First-principles data

crystal  system  theory  remark  energy of segregation from the same kind of site in bulk CoSi2 to the most stable site (negative if bound) [eV]
interstitial B at the Σ9 (221)[1-10] symmetric tilt grain boundary in fluorite CoSi2  GB solute coverage = 0.79 atoms nm⁻²  DFT (r2SCAN)  not checked against measurements  -1.44